Calculated properties

Calculations on 4H-SiC (P63mc) with Ge on 1.56% of the C sites (7.6×10²⁰ cm⁻³) (periodic array of neutral dopants, site beside 4 Si (quasi-cubic), at the undoped r2SCAN lattice, site symmetry 3m, no spin-orbit coupling) with TASK on r2SCAN geometries (remark: not checked against measurements; another form is close in energy, and other methods may prefer it) yield an EC(doped) − EC(undoped) with the host cores aligned of -0.015 eV, a remaining spectral weight at the bottom of the conduction band of 88 % and a Ge character of the CBM of 1.3 %.
With TASK on r2SCAN geometries, we obtain for Se-doped ZnO (P63mc, 6.25% of O sites substituted, 2.6×10²¹ cm⁻³) (periodically repeated neutral dopants, lattice constants fixed at the undoped r2SCAN values, no SOC) (remark: not checked against measurements) an EC(doped) − EC(undoped) with the host cores aligned of 0.148 eV, a remaining spectral weight at the bottom of the conduction band of 91 % and a Se character of the CBM of 2.4 %.
With r2SCAN, we obtain for InGaZnO4 (R3m) with Ti on 25% of the Zn sites (3.1×10²¹ cm⁻³) (crystal with Ga and Zn in separate layers, periodic array of neutral dopants, at the undoped r2SCAN lattice, no spin-orbit coupling) (remark: not checked against measurements; dopant states pin the Fermi level, so the carrier count is an estimate) an EC(doped) − EC(undoped) with the host cores aligned of 0.013 eV, a remaining spectral weight at the bottom of the conduction band of 97 %, a Ti character of the CBM of 1.1 % and a CBM exchange splitting ΔEex (minority − majority) of 0.023 eV.
With LAK on r2SCAN geometries, we obtain for heavily nitrogen-doped 3C-SiC (F-43m, doping concentration 1.5×10²¹ cm⁻³, 3.12% Si-site substitution) (periodic doping, neutral charge state, lattice vectors held at pristine r2SCAN values, 3m symmetry at the dopant, SOC off) (remark: not checked against measurements) an EC(doped) − EC(undoped) with the host cores aligned of 0.111 eV, a remaining spectral weight at the bottom of the conduction band of 86 %, a N character of the CBM of 2.4 % and a CBM exchange splitting ΔEex (minority − majority) of -0.042 eV.
With HSE06 on r2SCAN geometries, we obtain for 3C-SiC (F-43m) with N on 6.25% of the Si sites (3.0×10²¹ cm⁻³) (periodic array of neutral dopants, at the undoped r2SCAN lattice, site symmetry 3m, no spin-orbit coupling) (remark: not checked against measurements) an EC(doped) − EC(undoped) with the host cores aligned of 0.277 eV, a remaining spectral weight at the bottom of the conduction band of 86 %, a N character of the CBM of 2.3 % and a CBM exchange splitting ΔEex (minority − majority) of -0.050 eV.
Calculations on Ge-substituted InP (F-43m, 3.7% Ge occupancy on the P site, 7.3×10²⁰ cm⁻³) (periodically arranged neutral impurities, cell dimensions from r2SCAN+rVV10 for the undoped crystal, no spin-orbit interaction) with LAK on r2SCAN geometries (remark: not checked against measurements; its carriers are neither clearly free nor bound) yield an EC(doped) − EC(undoped) with the host cores aligned of 0.065 eV, a remaining spectral weight at the bottom of the conduction band of 97 %, a Ge character of the CBM of 0.9 % and a CBM exchange splitting ΔEex (minority − majority) of 0.003 eV.
Calculations on 3C-SiC (F-43m) with Ge on 0.926% of the C sites (4.5×10²⁰ cm⁻³) (periodic array of neutral dopants, at the undoped r2SCAN lattice, no spin-orbit coupling) with TASK on r2SCAN geometries (remark: not checked against measurements) yield an EC(doped) − EC(undoped) with the host cores aligned of -0.009 eV, a remaining spectral weight at the bottom of the conduction band of 99 % and a Ge character of the CBM of 0.9 %.
With TASK on r2SCAN geometries, we obtain for hexagonal SiC (4H, P6₃mc) with 1.3×10²¹ B atoms/cm³ occupying 2.78% of the C positions (r2SCAN cell dimensions of the dopant-free crystal, periodic neutral dopants, k site 4-fold coordinated by Si, local point group 3m, spin-orbit effects excluded) (remark: not checked against measurements; another form is close in energy, and other methods may prefer it; its carriers are neither clearly free nor bound) an EC(doped) − EC(undoped) with the host cores aligned of 0.085 eV, a remaining spectral weight at the bottom of the conduction band of 99 %, a B character of the CBM of 1.0 % and a CBM exchange splitting ΔEex (minority − majority) of 0.008 eV.
Calculations on InGaZnO4 (space group R3m) doped with 3.1×10²¹ cm⁻³ B on 25% of the Ga sites (crystal with Ga and Zn in separate layers, periodic array of neutral dopants, at the undoped r2SCAN lattice, site symmetry 3m, no spin-orbit coupling) with r2SCAN (remark: not checked against measurements) yield an EC(doped) − EC(undoped) with the host cores aligned of -0.069 eV, a remaining spectral weight at the bottom of the conduction band of 81 % and a B character of the CBM of 2.5 %.
Calculations on InGaZnO4 (space group R3m) doped with 3.1×10²¹ cm⁻³ Ge on 25% of the Zn sites (crystalline, Ga and Zn in distinct layers, ordered neutral dopants, lattice constants fixed at pristine r2SCAN values, SOC neglected) with TASK on r2SCAN geometries (remark: not checked against measurements) yield an EC(doped) − EC(undoped) with the host cores aligned of -0.561 eV, a remaining spectral weight at the bottom of the conduction band of 92 % and a Ge character of the CBM of 6.2 %.
With LAK on r2SCAN geometries, we obtain for heavily bismuth-doped 3C-SiC (F-43m, doping concentration 1.8×10²¹ cm⁻³, 3.7% C-site substitution) (periodically repeated neutral dopants, lattice constants fixed at the undoped r2SCAN values, no SOC) (remark: not checked against measurements) an EC(doped) − EC(undoped) with the host cores aligned of -0.336 eV, a remaining spectral weight at the bottom of the conduction band of 89 % and a Bi character of the CBM of 4.7 %.
Calculations on 3C-SiC (F-43m) with B on 1.56% of the C sites (7.6×10²⁰ cm⁻³) (periodic array of neutral dopants, at the undoped r2SCAN lattice, no spin-orbit coupling) with r2SCAN (remark: not checked against measurements; its carriers are neither clearly free nor bound) yield an EC(doped) − EC(undoped) with the host cores aligned of 0.035 eV, a remaining spectral weight at the bottom of the conduction band of 100 %, a B character of the CBM of 0.5 % and a CBM exchange splitting ΔEex (minority − majority) of 0.004 eV.
With LAK on r2SCAN geometries, we obtain for 4H-SiC:B (P63mc, 0.781% of C sites, [B] = 3.8×10²⁰ cm⁻³) (r2SCAN cell dimensions of the dopant-free crystal, periodic neutral dopants, k site 4-fold coordinated by Si, local point group 3m, spin-orbit effects excluded) (remark: not checked against measurements; another form is close in energy, and other methods may prefer it; its carriers are neither clearly free nor bound) an EC(doped) − EC(undoped) with the host cores aligned of 0.021 eV, a remaining spectral weight at the bottom of the conduction band of 99 %, a B character of the CBM of 0.3 % and a CBM exchange splitting ΔEex (minority − majority) of 0.001 eV.
Calculations on β-Ga2O3 (C2/m) with Ce on 8.33% of the Ga sites (3.2×10²¹ cm⁻³) (periodic array of neutral dopants, site beside 6 O, at the undoped r2SCAN lattice, no spin-orbit coupling) with TASK on r2SCAN geometries (remark: not checked against measurements; dopant states pin the Fermi level, so the carrier count is an estimate) yield an EC(doped) − EC(undoped) with the host cores aligned of 0.257 eV, a remaining spectral weight at the bottom of the conduction band of 79 %, a Ce character of the CBM of 2.5 % and a CBM exchange splitting ΔEex (minority − majority) of 0.026 eV.
Calculations on 3C-SiC (F-43m) with B on 3.12% of the C sites (1.5×10²¹ cm⁻³) (periodic array of neutral dopants, at the undoped r2SCAN lattice, no spin-orbit coupling) with TASK on r2SCAN geometries (remark: not checked against measurements; its carriers are neither clearly free nor bound) yield an EC(doped) − EC(undoped) with the host cores aligned of 0.072 eV, a remaining spectral weight at the bottom of the conduction band of 99 %, a B character of the CBM of 1.0 % and a CBM exchange splitting ΔEex (minority − majority) of 0.004 eV.
With LAK on r2SCAN geometries, we obtain for hexagonal SiC (4H, P6₃mc) with 1.3×10²¹ In atoms/cm³ occupying 2.78% of the Si positions (ordered neutral h-site dopants, 4 C neighbors, undoped-host lattice (r2SCAN), site sym. 3m, w/o SOC) (remark: not checked against measurements; another form is close in energy, and other methods may prefer it; its carriers are neither clearly free nor bound) an EC(doped) − EC(undoped) with the host cores aligned of 0.074 eV, a remaining spectral weight at the bottom of the conduction band of 97 %, an In character of the CBM of 1.5 % and a CBM exchange splitting ΔEex (minority − majority) of 0.005 eV.